First-principles data

| Crystal | Case | Method | Remark | E_a,min (single proton hop to another O, q = +1) [eV] |
|---|---|---|---|---|
| H_i in a-InGaZnO₄ | mean over 3 sites with 2 In around the hydroxyl's O | HSE06 | a learned potential made the glass; not checked against measurements | 0.78 |